{"formula": "orthorhombic PdPt₅Ge₃ (palladium platinum germanide)", "sg": "Amm2, no. 38", "case": "(010) face, 17.3 Å thick film", "xc": "DFT (PBE)", "work function [eV]": 5.0}